## glassy InGaZnO₄, O atom (bonded to 2 In and 1 Ga; 3.11 Å from the defect) at an O vacancy (charge +2; the missing O was bonded to 2 In and 1 Zn; nearest metals In at 2.2 Å, Ga at 2.4 Å, Zn at 2.7 Å, Ga at 3.0 Å and In at 3.0 Å)
LAK on r²SCAN geometries results
remark: such values missed their lab check; a learned potential made the glass
¹⁷O NMR quadrupolar coupling parameter C_Q: 5.37 MHz